Formula, Space group, Functional, Result
GdPtCu2Zn2, C222_1, r²SCAN+rVV10, density 11.35 g/cm^3; energy above the lowest-energy combination of other phases 27 meV atom⁻¹; E_coh per atom 4.18 eV per atom; total density of states (TDOS) at EF 0.38 per eV per atom
Ba5PtGa5, P-6m2, DFT-r2SCAN, E_f -0.5 eV per atom